DFT results

DFT (r2SCAN) gives interstitial N in Re2Al [I4/mmm] a defect relaxation volume (216-site supercell) of 4.7 Å^3, a distance from the point-defect atom to the closest aluminum atom of 1.82 Å and a Bader net charge of the nitrogen atom forming the defect of -1.98 e.

DFT (r2SCAN) predicts that a Be interstitial in baddeleyite (ZrO2) (in the lowest form on its migration path) (remark: energies and stresses disagree on it; not checked against measurements) has a relaxation volume for q = +2, EF at the VBM of -0.7 Å^3 and a defect relaxation volume in charge state +2 at EF = E_CBM of -0.4 Å^3.